Computed values

Rb4Au2SbBi [Amm2, no. 38], neutral Sb_Bi, 32-site supercell | B1WC | computed maximum gap around the Fermi energy 1.864 eV | computed energy of the lowest unoccupied state relative to the highest occupied state 1.864 eV
InGa3AlP5 [Imm2, no. 44], As_P (site 3 of 5), x_As = 20% | HSE06 hybrid DFT | computed maximum gap around the Fermi energy 1.861 eV | computed energy of the lowest unoccupied state relative to the highest occupied state 1.861 eV
RbScF2Cl2 [P4/mmm], neutral Rb vacancy, 24-atom cell | HSE06 hybrid DFT | computed maximum gap around the Fermi energy 5.687 eV | computed energy of the lowest unoccupied state relative to the highest occupied state 0.000 eV | net spin magnetic moment per cell 1 Bohr magnetons | largest local magnetic moment (spin contribution) 0.098 Bohr magnetons
Sr5S4Se [C2/m, no. 12], As_S (site 2 of 2), on 1 of 12 sublattice sites | M05 (remark: doubtful) | computed maximum gap around the Fermi energy 2.034 eV
K5HBr4 [I4/mmm], Rb substituting for K (next to 6 Br), 1 in 15 | revPBE0 | computed maximum gap around the Fermi energy 5.049 eV | computed energy of the lowest unoccupied state relative to the highest occupied state 5.049 eV
GaAl5As3Sb3 [P3m1, no. 156], Si_As (next to 3 Al and 1 Ga), on 1 of 12 sublattice sites | DFT (PBEsol) | computed maximum gap around the Fermi energy 0.238 eV | computed energy of the lowest unoccupied state relative to the highest occupied state 0.000 eV
Hf2ZrTiO8 [C2/m, no. 12], neutral Zr_Hf, 36-site supercell | evGW0@r2SCAN | computed maximum gap around the Fermi energy 4.517 eV | computed energy of the lowest unoccupied state relative to the highest occupied state 4.517 eV
K2H2MnOF5 [P21/m, no. 11] | r2SCAN meta-GGA (remark: not the ground state) | computed maximum gap around the Fermi energy 1.315 eV | computed energy of the lowest unoccupied state relative to the highest occupied state 0.849 eV
KCa2O6I [R3, no. 146] | DD-r2SCANH | computed maximum gap around the Fermi energy 6.331 eV | computed energy of the lowest unoccupied state relative to the highest occupied state 6.331 eV
Cs2KInBr4 [P2/m, no. 10], neutral Cs_K, 32-site supercell | HSE03 | computed maximum gap around the Fermi energy 3.477 eV | computed energy of the lowest unoccupied state relative to the highest occupied state 3.477 eV
HfSn3S3Se5 [P3m1, no. 156], Cl_S (site 3 of 3), on 1 of 9 sublattice sites | PBE0 | computed maximum gap around the Fermi energy 0.664 eV | computed energy of the lowest unoccupied state relative to the highest occupied state 0.000 eV
HgZn3Se3Te [P3m1, no. 156] | HLE16 | computed maximum gap around the Fermi energy 0.400 eV | computed energy of the lowest unoccupied state relative to the highest occupied state 0.400 eV
In5Ga2P6As [Cm, no. 8] | DFT (PBEsol) | computed maximum gap around the Fermi energy 0.638 eV | computed energy of the lowest unoccupied state relative to the highest occupied state 0.638 eV
Al3NP2 [P3m1, no. 156], neutral P_Al (site 1 of 6), 48-site supercell | HSE06 hybrid DFT | computed maximum gap around the Fermi energy 0.229 eV | computed energy of the lowest unoccupied state relative to the highest occupied state 0.000 eV
Ga3Al4BN8 [Cm, no. 8], Pb_Ga (site 2 of 2), on 1 of 12 sublattice sites | HSE12 | computed maximum gap around the Fermi energy 2.398 eV | computed energy of the lowest unoccupied state relative to the highest occupied state 1.352 eV | net spin magnetic moment per cell 1 Bohr magnetons | largest local magnetic moment (spin contribution) 0.228 Bohr magnetons
K2HgSeTe [P21/m, no. 11] | HSE06 hybrid DFT | computed maximum gap around the Fermi energy 1.500 eV | computed energy of the lowest unoccupied state relative to the highest occupied state 1.500 eV